First-principles data

At the r²SCAN on HSE06 geometries level, antisite gallium on the arsenic sublattice neighboring the arsenic vacancy in As1 Ga1 (charge +2, spin 1/2, about Cs symmetry, nucleus: As with 4 Ga at 2.44 to 2.47 Å, 3.99 Å from the atom with the most spin, mean of 2 alike) (remark: probably depends on the cell's size; the isotropic part lacks core polarization; in a test radical the isotropic part was over 25% off the all-electron value) shows a ⁷⁵As isotropic hyperfine coupling constant a_iso of 52.4 MHz and an axial component T of the As-75 hyperfine tensor (A∥ = a_iso + 2T) of 26.2 MHz.